Simulation summary

With LAK on r2SCAN geometries, we obtain for an In atom (bonded to 5 O; 2.59 Å from the defect) at an O vacancy holding two H (charge +2; as one H on metal and a hydroxyl; the missing O was bonded to 2 In and 1 Ga; nearest metals Ga at 1.8 Å, In at 2.1 Å, In at 3.0 Å, Ga at 3.7 Å and Ga at 3.7 Å) in amorphous InGaZnO4 (remark: such values missed their lab check, which had only other elements; a learned potential made the glass) a ¹¹⁵In C_Q of 248 MHz.